{"compound": "ordered Cd0.2Zn0.8S", "space_group": "R3m, No. 160", "method": "DFT-PBE", "electron band mass [m_e]": 0.17}
{"compound": "SnGe2SiO8", "space_group": "Cmm2", "system": "Ga substituting for Ge (site 1 of 2), 1 in 4", "method": "DFT (LDA)", "remark": "doubtful: it includes the strain energy of another functional's geometry", "substitution energy [eV]": 1.2}
{"compound": "ordered HgTe0.25S0.75", "space_group": "P-43m, No. 215", "method": "PBEsol+D3(BJ)", "S-wave velocity of the polycrystalline material [km s⁻¹]": 1.203, "θD from elastic constants [K]": 135.9}
{"compound": "ordered Mg0.5Zn0.5O", "space_group": "R-3m, No. 166", "method": "DFT (LDA)", "calculated widest gap in the density of states around EF [eV]": 2.364, "calculated ε(lowest unoccupied) − ε(highest occupied) [eV]": 2.364, "lab value": "Mg0.5Zn0.5O (alloy): band gap 4.5 eV (film)"}
{"compound": "HfSi(10-10) surface", "space_group": "P63/mmc, No. 194", "system": "9.6-Å-thick slab", "method": "DFT-PBEsol", "surface energy per unit area [J m⁻²]": 1.5}
{"compound": "3C-SiC", "space_group": "F-43m", "system": "(110) surface, 12.3 Å film, hydrogen-capped", "method": "DFT-r2SCAN", "calculated electronic band gap [eV]": 2.2, "lab value": "bulk SiC (3C, F-43m): band gap 2.36 eV (300 K)"}
{"compound": "La2O3", "space_group": "C2/m", "system": "Ba substituting for La, under -4.5% of biaxial strain in the (11-20) plane, 25% Ba", "method": "DFT-PBEsol", "net spin magnetization integrated over the cell [μB]": 1, "highest spin moment of any atom [μB]": 0.265}
{"compound": "NbS2Br2", "space_group": "P-1, No. 2", "system": "atomically thin sheet, 1 monolayer", "method": "HSE06@PBE", "calculated electronic band gap [eV]": 2.6}